Computed values

Calculations on the (100) surface of TaNbN2 [Imm2] (7.3 Å film) with PET-OMAD-S (machine-learned potential) yield a surface energy of 2.97 J/m^2.

Calculations on the (11-20) surface of GeSi5 [P3m1] (5.9 Å film, hydrogen-capped) with PBE0@PBE yield a computed bandgap of 2.82 eV.

With PET-OMat-S (machine-learned potential), we obtain for tetragonal GaIn₃Te₄ [I4̄2m] a mean atomic volume of 32.6 Å³ per atom.

With r2SCAN+D4+SOC, we obtain for PbFCl-type SrFI an average electron effective mass of 0.53 m₀.